At the HSE06-D3(BJ)//r2SCAN+rVV10 with a ωB97M-V cluster correction level, the etch step (*Si)3Si• + PF5(g) → (*Si)3SiF + PF4(g) (the dangling bond taking F from PF5) on H-Si(111) surface with each top Si atom singly terminated (cell area 1.15 nm²) (remark: r2SCAN+rVV10 missed its lab check on barriers; semilocal DFT tends to lower or remove radicals' barriers) shows an activation energy from the adsorbed state of 1.18 eV, an ETS (relative to separated reactants) of 0.97 eV, a reverse barrier height measured from the adsorbed product state of 1.44 eV and an overall activation barrier including desorption (largest uphill energy difference from any state to a later one) of 1.18 eV.
According to RPBE//r2SCAN+rVV10, the reaction O-H* + ZrCp(NMe2)3 → O-Zr(C5H5)(NMe2)2* + HNMe2 (first ligand exchange) on α-cristobalite SiO2(101) with 4.9 single silanols per nm² (1.63 nm² cell) (remark: r2SCAN+rVV10 missed its lab check on barriers; a barrierless path may exist; a higher saddle may lie on the way; the saddle covers only a later part of the step) has an activation energy from the start of the reaction path of 0.51 eV, a TS energy vs. separated reactants of 0.62 eV, an activation energy of the reverse reaction starting from the adsorbed products of -0.13 eV and an overall barrier height, largest energy difference between any state and a later, higher one, counting desorption of 0.74 eV.